Computed values

Crystal & Symmetry & Functional & Result \\
\hline
Na₃Ac₂USe₆ & C2/m, no. 12 & r2SCAN+rVV10 & site moments (U) 2.68 μB \\
Ni₄Pd₂Pt₃ & C2/m, no. 12 & DFT-r2SCAN & site moments (Pd) 0.29 μB \\
Tl₂NpCl₆ & P2₁/c, no. 14 & r2SCAN+rVV10 & site moments (Np) 2.86 μB \\
Sr₂CeUO₆ & P2₁/c, no. 14 & r2SCAN+U & site moments (Ce) 0.94 μB; site moments (U) -0.90 μB \\
La₃CmO₇ & Cmcm, no. 63 & DFT-r2SCAN & site moments (Cm) 5.05 μB \\
RbPu₂S₆ & Immm, no. 71 & r2SCAN+rVV10 & site moments (Pu) 4.40 μB \\
Cs₃Ce₃SnSe₈ & R3̄m, no. 166 & r2SCAN+rVV10 & site moments (Ce) 0.81 μB \\
C₁₂H₂₄Ca₂N₆NiO₂₄ & P1̄, no. 2 & r2SCAN+U+rVV10 & site moments (Ni) 1.70 μB \\
Am₅CmN₆ & C2/m, no. 12 & DFT-r2SCAN & site moments (Cm) 6.51 μB \\
LiCa₂NpSe₄ & P2/m, no. 10 & r2SCAN+rVV10 & site moments (Np) 3.71 μB \\
BaCaCoF₆ & P3̄1c, no. 163 & r2SCAN+U & site moments (Co) 2.65 μB \\
BiMnWO6 & Cc & r2SCAN+U & site moments (Mn) 3.33 μB \\
WFe₄Pt & F4̄3m, no. 216 & DFT-r2SCAN & site moments (W) -1.02 μB; site moments (Fe) 2.54 μB; site moments (Pt) 0.13 μB \\
Cr₃NiAs₄ & P2/m, no. 10 & DFT-r2SCAN & site moments (Ni) 0.77 μB \\
SrRh3C & Pm-3m & DFT-r2SCAN & site moments (Rh) 0.19 μB \\
Na₂CoHfF₈ & Cmmm, no. 65 & r2SCAN+U & site moments (Co) 2.56 μB \\